r²SCAN run on F6 Nb1 Sr1 (R3̄m) finished: VBM offset between the two spin channels = 5.55 eV, fully spin-polarised energy range at the bottom of the conduction band = 0.45 eV
r2SCAN+U run on LiCoScF6 (P-31c) finished: VBM offset between the two spin channels = 0.81 eV, fully spin-polarised energy range at the bottom of the conduction band = 1.16 eV